DFT results

We ran MS2 on SbBN2 [Pmmn] (at 4.5 GPa) and found that its density of states within about 0.2 eV of the Fermi level is 0.255 states/eV per atom. We ran LDA on AlAs2GaIn2P2 [P1] (remark: doubtful: it includes the strain energy of another functional's geometry) and found that its energy relative to the Pm order with 62% unlike pairs is 0.416 meV/atom.